According to r2SCAN+rVV10, the (0001) surface plane of Na4CdP2 (sodium cadmium phosphide) [R-3m, rhombohedral] (outermost layer Na, subsurface P, from the bulk band edges) has an EA of 2.22 eV.

According to r²SCAN, the (10-1) surface of CuMn(PO4)2 [P21/m] (ending in 2 O over O) has an on-site magnetic moment μ of the outermost Mn atoms of 2.43 μB and an on-site magnetic moment μ of the outermost Cu atoms of 0.68 μB.

At the HSE level, the (001) surface of KTi2H2F11 [P-1] (ending in F over K, from the bulk band edges) shows an EA of 4.24 eV.

According to r2SCAN with HSE06 band edges, H at an interstitial site in zircon (ZrSiO4) (in the growth that favours it most) has an energy of formation for net charge +1 with the electron chemical potential at the VBM of -1.88 eV and an energy of formation for net charge -1 with the electron chemical potential at the VBM of 7.37 eV.

At the HSE level, the (11-20) surface of CaBiO3 [R3] (ending in O over O and O, from the bulk band edges) shows an EA of 4.00 eV.

According to r2SCAN with HSE06 band edges, P substituting for N in beta-SrNH (remark: further charges may be stable) has a (+4/0) level relative to the valence band maximum of 0.86 eV, a (+4/0) level's depth below the conduction band minimum of 2.32 eV, a (0/-2) level relative to the valence band maximum of 2.79 eV and a (0/-2) level's depth below the conduction band minimum of 0.39 eV.

At the HSE level, the (110) surface of HgZn3Se4 [Pmn21] (ending in Se over Zn and Se, from the bulk band edges) shows an EA of 4.37 eV.

At the r2SCAN+U level, the (11-1) surface of NaMnGe2O6 [C2/c] (ending in NaO over Ge) shows an occupied surface-state energy referenced to the valence band top of 0.24 eV and a mean of the two principal surface stresses (tension positive) of 0.2 N/m.

At the r2SCAN+rVV10 with HSE06 band edges level, F substituting for O in C3H3InO6 [P6_3, hexagonal] (site 6c at 0.02 0.58 0.76) shows a number of singly occupied orbitals in the +1 charge state of 0.00, a number of singly occupied orbitals in the 0 charge state of 1 and a number of singly occupied orbitals in the -1 charge state of 0.00.

According to DD-RSH-CAM, Nb substituting for Zr in MgZrN2 (magnesium zirconium nitride) [I4_1/amd, tetragonal] has a (+1/0) level relative to the valence band maximum of 1.75 eV and a (+1/0) level's depth below the conduction band minimum of 0.00 eV.

According to r²SCAN, the (110) surface plane of intermetallic Mn2NbAl [Fm-3m, cubic] (outermost layer Mn2NbAl, subsurface Mn2NbAl) has a mean of the two principal surface stresses (tension positive) of 0.9 N/m.

At the r2SCAN+rVV10 with HSE06 band edges level, Te substituting for Sb in Sb2S3 [C2/m, monoclinic] (site 4i at 0.13 0 0.49, in the growth that favours it most) shows a ΔH_f (E_F = E_VBM + E_g/2) of 0.76 eV.

At the r2SCAN with HSE06 band edges level, a N interstitial in Sr2(CN2)Cl2 [C2/m, monoclinic] (in the growth that favours it most) shows a ΔH_f (E_F = E_VBM + E_g/2) of 4.18 eV.

At the r²SCAN level, the (101) surface of Sr2MgMoO6 [I4/m] (ending in half a plane of Mg over O) shows a change in distance of the outermost Mg atoms from the slab midplane on relaxation of -0.45 Å.

At the DD-RSH-CAM level, interstitial H in RbNbO3 [P4mm] (remark: further charges may be stable) shows a (+1/-1) level relative to the valence band maximum of 4.36 eV and a (+1/-1) level's depth below the conduction band minimum of 0.25 eV.

According to r²SCAN, the (111) surface plane of intermetallic PrV2Al20 [Fd-3m, cubic] (outermost layer 3 Al, subsurface 3 Al and 6 Al) has an E_vac − E_F of 4.47 eV.